DFT results

Compound; Space group; System; Functional; Remark; Result
monoclinic I2 Mg1 O6; P21, no. 4; fluorine-on-oxygen substitution (F_O) (site 1 of 6), with 4.17% fluorine; GGA-PBE; -; total spin magnetic moment of the cell 1 Bohr magnetons
rhombohedral BiAlO3; -; lead-on-bismuth substitution (Pb_Bi), 1/8 substitution; r²SCAN; -; "total spin magnetic moment of the cell 1 Bohr magnetons; largest single-site spin moment (m_max) 0.214 Bohr magnetons"
WO3; Pm-3m; neutral O interstitial, 32-atom cell; WC; doubtful: the moment doesn't fit the electron count, so bands are partly filled on this k-mesh; "total spin magnetic moment of the cell 2.428 Bohr magnetons; largest single-site spin moment (m_max) 1.992 Bohr magnetons"
tetragonal Hf1 O4 Ti1; I-4m2, no. 119; vanadium-on-titanium substitution, 1/5 substitution; GGA-PBEsol; -; "total spin magnetic moment of the cell 1 Bohr magnetons; largest single-site spin moment (m_max) 0.679 Bohr magnetons"